With ωB97X-D3(BJ), we obtain for gaseous SbO(OH)2⁻ (singlet, anion of: dihydroxooxoantimony) a zero-point energy of 0.787 eV, a smallest harmonic wavenumber of 171 cm-1 and an ω_max (harmonic) of 3825 cm-1. Calculations on gaseous SiClI2⁻ (singlet, anion of: chlorodiiodosilyl radical) with ωB97X-D3(BJ) yield a zero-point energy of 0.085 eV. With ωB97X-D3(BJ), we obtain for gaseous CF3COMe⁺ (doublet, cation of: 1,1,1-trifluoroacetone) a zero-point energy of 1.619 eV. With ωB97X-D3(BJ), we obtain for gaseous In(SiCl3)Cl2⁻ (doublet, anion of: dichloro(trichlorosilyl)indium) a zero-point energy of 0.207 eV, a smallest harmonic wavenumber of 20 cm-1 and an ω_max (harmonic) of 536 cm-1. With ωB97X-D3(BJ), we obtain for gaseous Ge(NH2)3⁺ (singlet, cation of: triamidogermanium) a zero-point energy of 2.128 eV. Calculations on gaseous AlClBr (name: bromochloroaluminium) with ωB97X-D3(BJ) yield a zero-point energy of 0.066 eV. With ωB97X-D3(BJ), we obtain for gaseous Zn(iPr)⁺ (singlet, cation of: isopropylzinc) a zero-point energy of 2.535 eV. Calculations on gaseous AlMe(acac)⁺ (singlet, cation of: (acetylacetonato)(methyl)aluminium) with ωB97X-D3(BJ) yield a zero-point energy of 4.113 eV. Calculations on gaseous GeMe(OMe)⁺ (doublet, cation of: methoxo(methyl)germanium) with ωB97X-D3(BJ) yield a zero-point energy of 2.122 eV. Calculations on gaseous IrH3⁺ (doublet, cation of: iridium trihydride) with ωB97X-D3(BJ) yield a zero-point energy of 0.591 eV. With ωB97X-D3(BJ), we obtain for gaseous Pt(CO)2(CNMe)⁻ (doublet, anion of: dicarbonyl(methyl isocyanide)platinum) a zero-point energy of 1.684 eV. With ωB97X-D3(BJ), we obtain for gaseous TaBr2⁺ (triplet, cation of: tantalum dibromide) a zero-point energy of 0.044 eV.